{"formula": "adsorbate-free Si0.75Ge0.25(001)-(2×1)", "case": "reaction SiH3CH3(g) → SiH2CH3* + H* (dissociative adsorption) at the two atoms of one dimer (bare Si and bare Si), surface supercell of 2.41 nm²", "xc": "HSE06-D3(BJ)//r²SCAN+rVV10", "remark": "r2SCAN+rVV10 missed its lab check on barriers; one random arrangement of the alloy", "transition-state energy relative to the adsorbed state [eV]": 0.46, "apparent barrier referenced to separated reactants [eV]": -0.35, "backward reaction barrier [eV]": 2.02, "energetic span δE, max(E_j − E_i) with state j after state i [eV]": 0.46}
{"formula": "an isolated pair of neutral Al and Nb atoms", "case": "lowest electronic state found, the interaction energy over the bare nuclei's repulsion", "xc": "scalar-relativistic r²SCAN", "remark": "not checked against measurements", "screening function φ(1.1 Å)": 0.00978, "screening function φ(1.2 Å)": 0.00693, "screening function φ(1.3 Å)": 0.00488, "screening function φ(1.4 Å)": 0.00345, "screening function φ(1.5 Å)": 0.00237, "screening function φ(1.6 Å)": 0.00159}
{"formula": "the reaction CH3CHCH* → CH3CCH* + H* on Al-terminated Al3Ti(110)", "xc": "harmonic transition-state theory on optB88-vdW//rev-vdW-DF2", "remark": "the same calculation in rev-vdW-DF2 missed its lab check on barriers", "log10 k_fwd (s⁻¹) at 200 °C": 6.6, "log10 k_fwd (s⁻¹) at 300 °C": 7.6, "log10 k_fwd (s⁻¹) at 400 °C": 8.4, "lg(k_rev/s⁻¹) at 300 °C, site-normalised, unit coverages": 7.2}
{"formula": "reaction Ir(CH2CHCHCH2)(Cp)* + O* → Ir(Cp)* + CH2CHCH(CH2)O* on Ir(111)", "xc": "optB88-vdW//rev-vdW-DF2", "remark": "this method puts whole depositions too far uphill", "ΔE_rxn (species adsorbed separately) [eV]": -2.66}
{"formula": "(110) surface of RuAl with 1.0 terrace Cl per nm²", "case": "etch step *AlCl2 + *Cl → AlCl3(g) (the Al is an adatom, and takes Cl from the terrace), cell area 1.00 nm²", "xc": "transition-state theory on rev-vdW-DF2//r²SCAN+rVV10", "remark": "not checked against measurements; its electronic state is in doubt; r2SCAN+rVV10's magnetism here may be an artefact; the products lie above the transition state", "log10 of the barrier-crossing rate constant in s⁻¹ at 25 °C": 8.5, "log10 of the barrier-crossing rate constant in s⁻¹ at 250 °C": 10.3, "log10 of the barrier-crossing rate constant in s⁻¹ at 600 °C": 11.3}
{"formula": "low-density amorphous structure of InGaZnO4 at 5.53 grams per cubic centimetre", "case": "Zn atom (bonded to 4 O; 2.54 Å from the defect) at interstitial H (charge +1; as a hydroxyl; nearest metals Zn at 2.5 Å, Ga at 2.5 Å, Zn at 2.5 Å, Ga at 2.7 Å and Zn at 3.0 Å)", "xc": "DFT (r2SCAN)", "remark": "such values missed their lab check; a learned potential made the glass", "nuclear quadrupole coupling constant C_Q of ⁶⁷Zn [MHz]": 23.8, "electric-field-gradient (EFG) asymmetry η": 0.53}
{"formula": "monoclinic ZrO2", "sg": "P21/c", "case": "Sn on Zr's site, neutral, averaged over directions", "xc": "HSE06 (partly with r²SCAN force constants) + T-matrix and Boltzmann transport", "remark": "the same calculation in r2SCAN missed its lab check; the host's anharmonic force constants fit less well than usual", "lattice contribution to the thermal conductivity at room temperature with 1 × 10¹⁷ defects per cm³ [W/m·K]": 11.1, "κ_L at room temperature with 1 × 10¹⁸ defects/cm³ [W/m·K]": 11.1, "κ_L at room temperature with 1 × 10¹⁹ defects/cm³ [W/m·K]": 11.0, "κ_L at room temperature with 1 × 10²⁰ defects/cm³ [W/m·K]": 10.1, "κ_ph (T = 300 K, n_def = 1 × 10²¹ cm⁻³) [W/m·K]": 7.11}
{"formula": "the fourth transition state in the aqueous cleavage of the Si-O bond of Si(OH)F2-OSi(OH)3 (a cluster model of SiO2) by acid hydrolysis with H3O⁺", "case": "3 further explicit waters, etchant at 1 mol/L, associative path; at this point: Si-O breaks", "xc": "ωB97M-V/SMD//B3LYP-D4", "Si-O WBO (bond to leaving group)": 0.23, "IAO partial charge of the central Si [e]": 2.02, "q_IAO(leaving O) [e]": -0.89}
{"formula": "SiGe (F-43m) with Bi on 3.12% of the Ge sites (7.3×10²⁰ cm⁻³)", "case": "ordered alloy, periodic array of neutral dopants, at the undoped r2SCAN lattice, no spin-orbit coupling", "xc": "TASK on r²SCAN geometries", "remark": "not checked against measurements", "Ω_cell × rms electron–dopant matrix element M_kk′ for k and k′ 0.57 Å⁻¹ apart at 0.04 eV from the band edge [eV Å³]": 40}
{"formula": "CH3NH2* → CH3* + NH2* on Si-terminated NiSi2(111)", "xc": "r²SCAN+rVV10//rev-vdW-DF2", "remark": "not checked against measurements", "ΔE_rxn (species adsorbed separately) [eV]": -1.15}
{"formula": "koutekite (Cu5As2)", "case": "r²SCAN geometry, c < a < b setting", "xc": "HSE06 + Boltzmann transport with a constant relaxation time", "remark": "the same calculation in r2SCAN missed its lab check on Hall coefficients for a constant mean free path", "ordinary low-field Hall coefficient R_H for B ∥ a at 295 K (negative for electrons) [×10⁻¹⁰ m³/C]": 0.355, "ordinary R_H at 295 K (H ∥ b, low-field limit, negative if electron-like) [×10⁻¹⁰ m³/C]": 0.528, "ordinary Hall resistivity per unit field ρ_H/B at 295 K for weak B along c (negative for electron-like conduction) [×10⁻¹⁰ m³/C]": 1.31, "ordinary Hall coefficient R_0 in the weak-field limit at 295 K, averaged over directions (negative for electron-like carriers) [×10⁻¹⁰ m³/C]": 0.732}
{"formula": "first-order saddle point along the gas-phase abstraction path from ZrF4 + SiH3 to ZrF3 + SiH3F", "case": "on the doublet potential energy surface", "xc": "ωB97X-D3(BJ)", "length of the breaking Zr–F bond [Å]": 2.14, "Mayer bond order for the Zr-F bond being cleaved": 0.40, "r(Si–F) for the bond being formed [Å]": 1.88, "Mayer bond order of the incipient Si···F bond": 0.54}
{"formula": "aminated monoclinic HfO2(001), with 3.8 bridging NH2 and 3.8 bridging OH per nm²", "case": "C atom (in C3H9Si; bonded to 3 H and Si; one of 3 alike) of reacted SiMe3Cl (split into C3H9Si (on N) and Cl (on Hf)), coverage 0.95 per nm²", "xc": "r²SCAN ΔSCF on r²SCAN+rVV10 geometries", "remark": "not checked against measurements; the surface is metastable, as it has a lower form; other products may be lower", "C 1s binding energy shift relative to C bonded to 3 H and one Si in gas-phase SiMe3Cl [eV]": -1.08, "initial-state part of the C 1s shift (relative to C bonded to 3 H and Si in gaseous SiMe3Cl) [eV]": -0.24, "final-state (screening) part of the C 1s shift (relative to C bonded to 3 H and Si in gaseous SiMe3Cl) [eV]": -0.84}
{"formula": "ruthenium in place of an tungsten atom in amorphous Ru46W28N26", "case": "site-averaged", "xc": "RPBE on r²SCAN geometries", "remark": "not checked against measurements; a learned potential made the glass; some hops end in hardly any well; only 2 sites gave a value; sites were chosen for an easy hop of the host's atom", "E_m (hop into adjacent W vacancy) [eV]": 1.23, "vacancy-hop activation energy relative to W self-diffusion (migration barrier difference minus binding energy) [eV]": -0.02}
{"formula": "Si(110) covered with hydrogen except at the reacting site", "case": "band of the rock of CH3 bonded to Si (mixed with the wag of SiH2 bonded to C and Si; Si-C stretch of CH3 bonded to Si; the lower in wavenumber of 2 such; one mode per cell) at the reacting site after the step SiH3CH3(g) → SiH2CH3* + H* (at two bonded surface atoms (bare Si and bare Si)), simulation cell of 1.3 nm²", "xc": "rev-vdW-DF2", "remark": "not checked against measurements; the product may have lower forms", "infrared intensity per cell for polarization perpendicular to the surface [km/mol]": 4.1}
{"formula": "ZrO2:Gd (Pca2₁, 6.25% cation-site substitution, 1.56% of O sites vacant for charge balance)", "case": "(111) epitaxial film, +1% biaxial strain, alloy modeled by one Zr30Gd2O63 SQS", "xc": "DFT (r2SCAN)", "remark": "not checked against measurements", "cell parameter a [Å]": 5.312, "b-axis length [Å]": 5.118, "unit-cell parameter c [Å]": 5.163}
{"formula": "amorphous InGaO_x (In/Ga = 3/1)", "case": "O atom (bonded to 4 In; 3.31 Å from the defect) at interstitial H (charge -1; as a hydroxyl; nearest metals In at 2.6 Å, In at 2.6 Å, In at 3.2 Å, Ga at 3.2 Å and In at 3.3 Å)", "xc": "HSE06 on r²SCAN geometries", "remark": "such values missed their lab check; a learned potential made the glass; it may ionize in a larger cell; metals trap two of the electrons, and in HSE06 such forms are almost never as stable as charge +1", "¹⁷O quadrupole coupling constant (C_Q) [MHz]": 2.54}
{"formula": "reaction TaCp(CO)4(g) + 5/2 SiH2Cl2(g) → TaSi2(s) + 1/2 SiCl2(g) + 5/2 C2H2(g) + 4 CO(g) + 1/2 H2(g) + 4 HCl(g)", "xc": "rev-vdW-DF2", "remark": "this method missed its lab check, putting depositions too far uphill", "electronic reaction energy ΔE_r [eV]": 11.37, "reaction Gibbs energy at 200 °C with all gaseous species at partial pressures of 1 bar [eV]": 5.36, "reaction Gibbs energy at 300 °C with all gaseous species at partial pressures of 1 bar [eV]": 4.23, "reaction Gibbs energy at 400 °C with all gaseous species at partial pressures of 1 bar [eV]": 3.09}
{"formula": "Hf0.5Zr0.5O2:Pb (Pca2₁, 3.12% cation-site substitution, 1.56% of O sites vacant for charge balance)", "case": "unstressed, one Zr16Hf15PbO63 SQS, uniform polarization inversion, polar → tetragonal → reversed polar", "xc": "DFT-LDA", "remark": "the same calculation in r2SCAN+rVV10 missed its lab check; real films switch at far lower fields", "forward intrinsic coercive field (maximum-slope estimate from the switching path) [MV/cm]": 11.7, "intrinsic coercive field from max. dE/dP along the path, backward switching [MV/cm]": 6.5}
{"formula": "a 4-atom Ag cluster on bare NiAl(110)", "case": "unreacted with the surface", "xc": "r²SCAN+rVV10", "remark": "this method missed its lab check; a larger cell may hold a lower, longer shape", "energy of the heaped or upright form less the flat-lying form [eV]": 0.50}
{"formula": "a parallel bilayer of InSe sliding from AbbA BccB to AbbA CaaC stacking", "case": "at +4% biaxial strain, sites lettered from the bottom, anions in capitals", "xc": "rev-vdW-DF2", "remark": "the same calculation in r2SCAN+rVV10 missed its lab check; sensitive to the choice of valence shells", "domain wall width w_shear (FK model) [nm]": 2.92}
{"formula": "β-Si3N4(0001) with 6.0 OH and 6.0 NH per nm²", "case": "reaction O-H* + HfI4 → O-HfI3* + HI, 1.50 nm² cell, gas at 10 Pa", "xc": "transition-state theory on optB88-vdW//r²SCAN+rVV10", "remark": "r2SCAN+rVV10 missed its lab check on sticking probabilities; a lower path may exist; includes a surface proton's move; the slab has a lower form", "log10(r_net / s⁻¹) per site at 150 °C, competing reactions neglected": -3.3, "log10(r_net / s⁻¹) per site at 250 °C, competing reactions neglected": -0.6, "log10(r_net / s⁻¹) per site at 350 °C, competing reactions neglected": -0.6, "log10(r_net / s⁻¹) per site at 450 °C, competing reactions neglected": -0.6}
{"formula": "bare TiN(100)", "case": "C atom (in C4F5; bonded to 2 C and F) of reacted hexafluorobutadiene (split into C4F5 (on Ti) and F (on Ti)), coverage 0.86 per nm²", "xc": "PBEsol ΔSCF on r²SCAN+rVV10 geometries", "remark": "its lab check passed, but had no case like this; other products may be lower", "C 1s XPS peak position on a Fermi-referenced binding-energy scale calibrated with one measured line [eV]": 287.23}
{"formula": "Mn at the (10-12)[1-210] symmetric tilt grain boundary in hcp Ru", "case": "most stable site, one solute atom per 0.69 nm²", "xc": "DFT (r2SCAN)", "distance from the Mn solute to the nearest Ru atom [Å]": 2.51, "Bader charge of solute Mn [e]": 0.64, "Hirshfeld-projected local moment on the Mn impurity atom [μ_B]": 2.80, "Voronoi polyhedral volume of the Mn solute atom [Å³]": 12.7}
{"formula": "the gas-phase ion-pair formation e⁻ + AlCl2(StBu) → AlCl2⁻ + StBu⁺ (rearranged) + e⁻", "xc": "r²SCAN-D4//ωB97X-D3(BJ)", "remark": "not checked against measurements", "reaction threshold energy from thermochemistry at 0 K [eV]": 7.83}
{"formula": "wurtzite GaN alloyed with Lu at 8.33% of the cation sites", "case": "cell and ions relaxed to zero stress, single Ga44Lu4N48 SQS cell", "xc": "DFT (PBEsol)", "remark": "the same calculation in r2SCAN+rVV10 missed its lab check", "ε∞ (E ⊥ c)": 6.00, "electronic contribution-only relative permittivity ε_∞,33, 3 ∥ c": 6.19}
{"formula": "reaction acac* → CH3C(CH)O* + CH3CO* on Al/Rh-terminated RhAl(110)", "case": "acac: acetylacetonate", "xc": "r²SCAN+rVV10//rev-vdW-DF2", "remark": "the same calculation in rev-vdW-DF2 missed its lab check", "activation energy from the adsorbed reactant [eV]": 0.63}
{"formula": "gaseous AsPh", "case": "name: phenylarsenic", "xc": "ωB97M-V//ωB97X-D3(BJ)", "remark": "not checked against measurements", "electron affinity (adiabatic) [eV]": 1.17}
{"formula": "two-atom system of uncharged Ca and La in free space", "case": "interaction energy as a fraction of the bare internuclear repulsion, lowest state identified", "xc": "scalar-relativistic r²SCAN", "remark": "not checked against measurements", "screening function φ(0.6 Å)": 0.0380, "screening function φ(0.7 Å)": 0.0263, "screening function φ(0.8 Å)": 0.0192, "screening function φ(0.9 Å)": 0.0144}
{"formula": "hexagonal gallium nitride", "case": "nearest-neighbor F_N–O_N pair, ground-state configuration in each charge state", "xc": "DFT (r2SCAN)", "remark": "not checked against measurements", "relaxation volume for q = +1, E_F at the VBM [Å³]": 6.1, "charge-state +1 relaxation volume, Fermi level pinned to the conduction band edge [Å³]": 11.8, "change in formation energy per unit tensile biaxial strain in the (001) plane for charge state +1 with the Fermi level at the valence band maximum [meV/%]": -213, "dE_f/dε for uniaxial stress ∥ [100] (ε > 0 in tension, q = +1, E_F = E_VBM, min. over orientations) [meV/%]": -82, "maximum strain derivative of the defect formation energy over orientations, uniaxial tension along [100], charge state +1, Fermi level at the VBM [meV/%]": -52}
{"formula": "sinoite (disilicon dinitride oxide)", "case": "Zn_i center", "xc": "DD-RSH-CAM", "remark": "a lower state may be missing; this method missed its lab check on levels", "zero-phonon line energy E_ZPL for capture of an electron by the defect with charge +2 [eV]": 4.16, "reorganisation energy λ for electron capture by a centre of charge +2 [eV]": 1.41, "mean phonon energy ħω for electron capture at q = +2 [meV]": 65, "lower bound to the Huang-Rhys S factor for electron capture at a centre in charge state +2": 21.5, "classical NMP barrier (e⁻ capture, initial charge state +2) [eV]": 1.34, "photoluminescence peak energy for radiative recombination of a conduction-band electron with the defect in charge state +2 [eV]": 2.75}
{"formula": "β-gallium(III) oxide", "sg": "C2/m", "case": "Al_Ga center, Ga(tet) site, uncharged defect, mean over crystallographic directions", "xc": "HSE06 (partly with r²SCAN force constants) + T-matrix and Boltzmann transport", "remark": "the same calculation in r2SCAN missed its lab check", "lattice contribution to the thermal conductivity at room temperature with 1 × 10¹⁷ defects per cm³ [W/m·K]": 16.2, "κ_L at room temperature with 1 × 10¹⁸ defects/cm³ [W/m·K]": 16.2, "κ_L at room temperature with 1 × 10¹⁹ defects/cm³ [W/m·K]": 16.2, "κ_L at room temperature with 1 × 10²⁰ defects/cm³ [W/m·K]": 15.7, "κ_ph (T = 300 K, n_def = 1 × 10²¹ cm⁻³) [W/m·K]": 12.9}